| formula | symmetry | case | method | remark | result |
|---|---|---|---|---|---|
| BiZnSrH | P3m1 | - | BEEF-vdW | doubtful: it includes the strain energy of another functional's geometry | energy of formation -0.5 eV/atom |
| Cu3PS4 (copper thiophosphate) | I-42m | substitutional silicon impurity at the phosphorus site, substituted fraction x = 1/4 | GGA-PBEsol | - | reflectance at 589 nm 28.41 %; refractive index at 589 nm 3.170; extinction coefficient at 589 nm 0.568; refractive index at 193 nm 2.320; extinction coefficient at 193 nm 1.549 |